Formula & Space group & System & Method & Remark & Result \\
\hline
vanadium iron zinc silicide V2Fe4ZnSi & P4/mmm & (210) slab & r2SCAN meta-GGA & - & E_surf 2.54 J/m² \\
potassium iron oxide KFe4O8 & I4/m & - & r2SCAN meta-GGA & - & V/N 10.8 Å3/atom \\
BeWN2 & Pnnm & - & AFQMC on the volume (against r2SCAN) & - & relative change in cell volume on going from DFT to auxiliary-field QMC -0.3 % \\
Co1 Li1 Mg1 Mn2 O8 Zn1 & P2_12_12_1 & - & r2SCAN+U & the magnetic order is undecided & maximum local moment m_max 2.61 Bohr magnetons; μ0M 0.00 T; energy gain of the FM state over the most stable alternative spin configuration 0.0 meV per magnetic atom \\
calcium scandium aluminum antimonide Ca3ScAlSb4 & R3c & - & r2SCAN meta-GGA & - & computed Eg^dir 0.49 eV \\
Fe-Co compound Fe3Co2 & R-3m & - & r2SCAN meta-GGA & - & V/N 11.4 Å3/atom \\
calcium antimonide Ca3Sb & P4_2/n & - & r2SCAN meta-GGA & - & V/N 34.2 Å3/atom \\
Ge1 Mg3 O5 & R-3m & - & r2SCAN meta-GGA & - & computed Eg^dir 4.08 eV \\
iron aluminum silicide Fe2Al2Si3 & Cmcm & - & r2SCAN meta-GGA & - & V/N 12.7 Å3/atom \\
Sc2CBr2 & P-3m1 & - & r2SCAN meta-GGA & - & computed Eg^dir 1.46 eV \\
Pt5Ge & C2/m & (023) surface & r2SCAN meta-GGA & - & work function φ 5.44 eV \\
silver titanium telluride Ag4TiTe4 & Ama2 & - & r2SCAN+rVV10 & - & computed band gap 0.00 eV \\